Calculated properties

With r2SCAN+rVV10, we obtain for the (110) face of Mo carrying half a monolayer of O adatoms in threefold hollows with 2×1 periodicity, following adsorptive uptake of 7.2 F per nm² (cell area 1.12 nm²) (remark: a rebuilt layer, which a real surface needn't reach) a mean Bader charge before the modification (surface Mo bonded to 1 F of the added atoms) of 0.56 e, a mean Bader charge after the modification (surface Mo bonded to 1 F of the added atoms) of 0.89 e, a mean length of the intact back bonds to Mo, O before the modification (surface Mo bonded to 1 F of the added atoms) of 2.587 Å and a mean length of the intact back bonds to Mo, O after the modification (surface Mo bonded to 1 F of the added atoms) of 2.588 Å.
With r2SCAN+rVV10, we obtain for O-covered NiAl(110) at a coverage of 26.0 O atoms/nm², starting from the clean surface (cell area 0.92 nm²) (remark: a rebuilt layer, which a real surface needn't reach) a mean Bader charge before the modification (lifted surface Al bonded to 3 O of the added atoms) of 2.00 e, a mean Bader charge after the modification (lifted surface Al bonded to 3 O of the added atoms) of 2.38 e, a mean length of the intact back bonds to Ni before the modification (lifted surface Al bonded to 3 O of the added atoms) of 2.443 Å and a mean length of the intact back bonds to Ni after the modification (lifted surface Al bonded to 3 O of the added atoms) of 2.657 Å.
Calculations on the structure obtained from a monolayer of MoS2 by exchanging 2.9 S/nm² for 2 O apiece (cell area 1.40 nm²) with r2SCAN+rVV10 (remark: a rebuilt layer, which a real surface needn't reach; this coverage is unstable against its neighbours, or a lower structure was missed) yield a mean Bader charge before the modification (surface Mo bonded to 1 O of the added atoms) of 1.33 e, a mean Bader charge after the modification (surface Mo bonded to 1 O of the added atoms) of 1.46 e, a mean length of the intact back bonds to S before the modification (surface Mo bonded to 1 O of the added atoms) of 2.403 Å and a mean length of the intact back bonds to S after the modification (surface Mo bonded to 1 O of the added atoms) of 2.405 Å.
Calculations on fluorine-modified α-quartz SiO2(0001), obtained from the bare siloxane-terminated surface by replacing 1.4 O/nm² with 2 F apiece (cell area 1.44 nm²) with r2SCAN+rVV10 yield a mean Bader charge before the modification (surface Si bonded to 1 F of the added atoms) of 3.35 e, a mean Bader charge after the modification (surface Si bonded to 1 F of the added atoms) of 3.37 e, a mean length of the intact back bonds to O before the modification (surface Si bonded to 1 F of the added atoms) of 1.609 Å and a mean length of the intact back bonds to O after the modification (surface Si bonded to 1 F of the added atoms) of 1.605 Å.
Calculations on HCl-dosed β-Si3N4(0001) with 6.0 nm⁻² NH2 and 6.0 nm⁻² NH, at HCl coverage 1.3 nm⁻² (cell area 1.50 nm²) with r2SCAN+rVV10 yield a mean Bader charge before the modification (surface N bonded to 1 H of the added atoms) of -1.57 e and a mean Bader charge after the modification (surface N bonded to 1 H of the added atoms) of -1.47 e.
Calculations on 4H-SiC(0001), with one H on each top Si atom, after adsorbing 6.1 HF per nm² (0.98 nm² cell) with r2SCAN+rVV10 (remark: a rebuilt layer, which a real surface needn't reach; on the hexagonally stacked one of this polytype's two terraces) yield a mean Bader charge before the modification (surface Si bonded to 1 H of the added atoms) of 2.89 e, a mean Bader charge after the modification (surface Si bonded to 1 H of the added atoms) of 2.87 e, a mean length of the intact back bonds to C before the modification (surface Si bonded to 1 H of the added atoms) of 1.885 Å and a mean length of the intact back bonds to C after the modification (surface Si bonded to 1 H of the added atoms) of 1.867 Å.
With r2SCAN+rVV10, we obtain for the clean Al(110) surface after uptake of 17.8 O atoms/nm² (cell area 0.90 nm²) (remark: a rebuilt layer, which a real surface needn't reach) a mean Bader charge before the modification (surface Al bonded to 3 O of the added atoms) of -0.02 e, a mean length of the intact back bonds to Al before the modification (surface Al bonded to 3 O of the added atoms) of 2.793 Å and a mean length of the intact back bonds to Al after the modification (surface Al bonded to 3 O of the added atoms) of 2.948 Å.
Calculations on a rearranged form of bare β-Ga2O3(010), after replacing 5.1 O per nm² by 2 Br each (1.37 nm² cell) with r2SCAN+rVV10 (remark: a rebuilt layer, which a real surface needn't reach) yield a mean Bader charge before the modification (surface Ga bonded to 1 Br of the added atoms) of 1.95 e, a mean Bader charge after the modification (surface Ga bonded to 1 Br of the added atoms) of 1.85 e, a mean length of the intact back bonds to O before the modification (surface Ga bonded to 1 Br of the added atoms) of 1.942 Å and a mean length of the intact back bonds to O after the modification (surface Ga bonded to 1 Br of the added atoms) of 1.920 Å.
Calculations on hydroxylated α-Al2O3(0001) at 15.3 bridging OH per 100 Å², after replacing 5.1 OH per 100 Å² by Br (cell area 1.37 nm²) with r2SCAN+rVV10 (remark: a rebuilt layer, which a real surface needn't reach) yield a mean Bader charge before the modification (surface Al bonded to 1 Br of the added atoms) of 2.60 e, a mean Bader charge after the modification (surface Al bonded to 1 Br of the added atoms) of 2.55 e, a mean length of the intact back bonds to O before the modification (surface Al bonded to 1 Br of the added atoms) of 1.884 Å and a mean length of the intact back bonds to O after the modification (surface Al bonded to 1 Br of the added atoms) of 1.823 Å.
Calculations on AlN(10-10), with one F on each top Al and one H on each top N, after adsorbing 2.2 HF per nm² (cell area 0.93 nm²) with r2SCAN+rVV10 (remark: a rebuilt layer, which a real surface needn't reach) yield a mean Bader charge before the modification (lifted surface Al bonded to 1 F of the added atoms) of 2.53 e and a mean Bader charge after the modification (lifted surface Al bonded to 1 F of the added atoms) of 2.59 e.
Calculations on a fluorinated MgO (111) facet (13.1 bridging F/nm² before exchange) that has lost 2.2 O/nm² and gained 2 F for every O lost (cell area 0.92 nm²) with r2SCAN+rVV10 (remark: a rebuilt layer, which a real surface needn't reach) yield a mean Bader charge before the modification (surface Mg bonded to 1 F of the added atoms) of 1.75 e, a mean Bader charge after the modification (surface Mg bonded to 1 F of the added atoms) of 1.76 e, a mean length of the intact back bonds to F, O before the modification (surface Mg bonded to 1 F of the added atoms) of 2.072 Å and a mean length of the intact back bonds to F, O after the modification (surface Mg bonded to 1 F of the added atoms) of 2.065 Å.
With r2SCAN+rVV10, we obtain for the clean Cu(111) surface after uptake of 18.2 S atoms/nm² (cell area 0.66 nm²) (remark: a rebuilt layer, which a real surface needn't reach) a mean Bader charge before the modification (lifted surface Cu bonded to 3 S of the added atoms) of -0.02 e, a mean Bader charge after the modification (lifted surface Cu bonded to 3 S of the added atoms) of 0.51 e, a mean length of the intact back bonds to Cu before the modification (lifted surface Cu bonded to 3 S of the added atoms) of 2.516 Å and a mean length of the intact back bonds to Cu after the modification (lifted surface Cu bonded to 3 S of the added atoms) of 2.765 Å.